- tetragonal Ca₂CuO₂F₂ (I4/mmm, no. 139): LDA density of states within about 0.2 eV of the Fermi level 0.106 states/eV per atom
- rhombohedral Pd₂AgB (R3m, no. 160): HISS density of states within about 0.2 eV of the Fermi level 0.199 states/eV per atom, mean Fermi velocity 8.937 10⁵ m/s
- Ti2W3CN4 (P3m1): r²SCAN+rVV10 density of states within about 0.2 eV of the Fermi level 0.398 states/eV per atom
- cubic ScZrRu₂ (Fm3̄m, no. 225): r²SCAN density of states within about 0.2 eV of the Fermi level 0.400 states/eV per atom, mean Fermi velocity 7.151 10⁵ m/s, Drude plasma energy (mean over directions) 5.930 eV, resistivity times mean free path, ρλ (mean over directions) 10.96 10⁻¹⁶ Ω m²
- YPd2Al3 (P6/mmm), -1.5% biaxial strain in the (10-10) plane: PBEsol+SOC density of states within about 0.2 eV of the Fermi level 0.426 states/eV per atom
- tetragonal Ta₂ZnAl (I4/mmm, no. 139), in the Ta₂AuAl lattice: SOGGA density of states within about 0.2 eV of the Fermi level 0.465 states/eV per atom, Drude plasma energy (mean over directions) 5.672 eV, Drude plasma energy (in the basal plane) 6.254 eV, resistivity times mean free path, ρλ (mean over directions) 10.71 10⁻¹⁶ Ω m², resistivity times mean free path, ρλ (in the basal plane) 9.256 10⁻¹⁶ Ω m²
- Pt6Te3Se (R3): MS1 (remark: doubtful) density of states within about 0.2 eV of the Fermi level 0.301 states/eV per atom
- tetragonal TiAgCu₂ (I4/mmm, no. 139), in the TiRhCu₂ lattice: LDA density of states within about 0.2 eV of the Fermi level 0.806 states/eV per atom, mean Fermi velocity 2.543 10⁵ m/s
- orthorhombic AgZn₂Al (Pmmn, no. 59), in the CuZn₂Al lattice: r²SCAN+rVV10 density of states within about 0.2 eV of the Fermi level 0.192 states/eV per atom
- orthorhombic CuSbTe (Pmn2₁, no. 31): N12 density of states within about 0.2 eV of the Fermi level 0.373 states/eV per atom
- monoclinic SrPd₂Sn₂ (C2/m, no. 12): HSE density of states within about 0.2 eV of the Fermi level 0.352 states/eV per atom
- Sc2S (P63mc): r²SCAN+SOC density of states within about 0.2 eV of the Fermi level 0.901 states/eV per atom